Calculated properties

| Crystal | Space group | Case | experiment | Functional | Remark | Result |
|---|---|---|---|---|---|---|
| CaIr4Y | F-43m | - | - | HISS | - | density of states within about 0.2 eV of the Fermi level 0.642 states/eV per atom |
| Rb2Se4Sn2Sr | C2/m | - | - | PBEsol | doubtful | hole mass (harmonic mean over directions) 0.575 m_e |
| O4PtZn2 | Cmmm | - | - | HSE06 | - | computed band gap 3.1 eV |
| Ag2GePSr | I4mm | - | - | HSE06 | - | density of states within about 0.2 eV of the Fermi level 0.175 states/eV per atom |
| NbO4Sc | C2/m | - | - | PBEsol | - | electron effective mass 1.00 electron masses |
| Co2CuNb3 | P-3m1 | -2% uniaxial strain along [11-20] | - | PBEsol | - | volume 14 Å³ per atom |
| LiF3 | R-3m | - | - | RPA@r²SCAN | - | formation energy -1.2 eV per atom |
| FLiO4SZn | C2/c | - | - | PBEsol+D3 | doubtful: it relaxed to a cell whose proportions differ from the given one's by over 8% | electron effective mass 0.52 electron masses |
| BaLaZn2Si2 | P-3m1 | - | - | WC | - | computed band gap 0.0 eV |
| Fr2Mn2BrCl5 | Amm2 | - | - | r2SCAN | not the ground state | magnetic moment 1.0 μB per atom |
| AlBa2NbO6 | Fm-3m | - | - | GW (G0W0@HSE06) | - | computed smallest direct gap 5.162 eV |
| Ag | - | +1.6% uniaxial strain along [111] | unstrained Ag (Fm-3m): resistivity = 1.59 μΩ cm (DC) | PBEsol | - | phonon-limited resistivity at 300 K 2 μΩ cm |